First-principles data

According to r2SCAN+rVV10, the reaction O-H* + Hf(NMe2)4 → O-Hf(NMe2)3* + HNMe2 (Hf(NMe2)4 = tetrakis(dimethylamido)hafnium) at a full inhibitor layer of octylphosphonic acid (bound by OctPO3H2 + OH* → PC8H17O3* + H* + H2O; 5.0 per nm²) on a-HfO$_{2}$ (6.7 OH/nm²) (A = 1.19 nm² per cell) (remark: not checked against measurements; from a constrained structure, not a true saddle; one patch of a glass that a learned potential made; the reference layer relaxed to a lower form) has a ΔE$_{TS}$ (vs. separated reactants) of 14.89 eV, an activation energy E$_{a}$ referenced to the adsorbed state of 15.49 eV and an E$_{TS}$(inhibited) − E$_{TS}$(uninhibited), each at its best site of 16.94 eV.
At the r2SCAN+rVV10 level, the reaction [C4H10O3P]* + Mo(CO)6 → [C4H10O3P]Mo(CO)5* + CO at a full inhibitor layer of butylphosphonic acid (bound by BuPO3H2 → PC4H10O3* + ½ H2; 5.6 per nm²) on TiN (100), bare (A = 1.78 nm² per cell) (remark: not checked against measurements; from a constrained structure, not a true saddle) shows a ΔE$_{TS}$ (vs. separated reactants) of 7.01 eV and an activation energy E$_{a}$ referenced to the adsorbed state of 7.32 eV.